Simulation summary

Within LAK on r2SCAN geometries, an O atom (bonded to 2 In, 1 Ga and 1 Zn; 3.87 Å from the defect) at an O vacancy holding one H (charge +1; as H on metal; the missing O was bonded to 1 In, 1 Ga and 1 Zn; nearest metals In at 1.9 Å, Ga at 2.3 Å, Zn at 2.4 Å, In at 2.8 Å and In at 3.4 Å) in InGaZnO4 in the amorphous state (remark: such values missed their lab check; a learned potential made the glass) is found to have a ¹⁷O QCC (C_Q) of -2.23 MHz.